1. CdSe2O5 (space group C2/c): r²SCAN+rVV10 shear modulus G 18 GPa, Young's modulus 48 GPa
2. P63/mmc Ti2AlC(0001) on F-43m InSb(111)A: r²SCAN+rVV10 minimum interfacial distance 2.82 Å, interfacial dipole 0.483 eV
3. In2MgGeN4 (space group I-42m): r²SCAN formation energy -0.4 eV/atom
4. P-3m1 La2O3(01-11) covered by P6_3mc AlN(11-20): r²SCAN+rVV10 W_sep 2.28 J/m^2, minimum interfacial distance 1.83 Å, interfacial dipole 2.06 eV
5. Ti4N (space group Cmmm): r²SCAN average volume per atom 15 A^3/atom
6. interface of YScO3 with Y0.5Bi0.5ScO3, strained to Y0.5Bi0.5ScO3 (001): a dielectric-dependent hybrid + spin-orbit coupling (remark: this method failed a lab check: barrier for electrons) E_c(Y0.5Bi0.5ScO3) - E_c(YScO3) -1.55 eV
7. Pm-3m YMg(100) covered by Im-3m Cr(100): r²SCAN+rVV10 W_sep 2.26 J/m^2, minimum interfacial distance 2.72 Å, V_CPD 0.807 eV
8. P4_12_12 SiO2(100) on R3m BaTiO3(11-20), fit 2: r²SCAN+rVV10 with HSE06 band edges E_v(SiO2) - E_v(BaTiO3) -1.33 eV, E_c(SiO2) - E_c(BaTiO3) 2.56 eV
9. P4/nmm SnO(001) on Ibam SiSe2(010): r²SCAN+rVV10 with HSE06 band edges E_v(SnO) - E_v(SiSe2) 1.88 eV, E_c(SnO) - E_c(SiSe2) -0.537 eV
10. ilmenite-type VCuO3 (space group R-3): r²SCAN average volume per atom 10 A^3/atom
11. Pm-3m FeCo(110) on Fm-3m MgO(100): r²SCAN+rVV10 (remark: this method failed a lab check: work of separation) W_sep 0.964 J/m^2
12. Fm-3m ZrO2(111) on Fm-3m Be2C(111): r²SCAN+rVV10 with HSE06 band edges E_v(ZrO2) - E_v(Be2C) -4.08 eV, E_c(ZrO2) - E_c(Be2C) -0.998 eV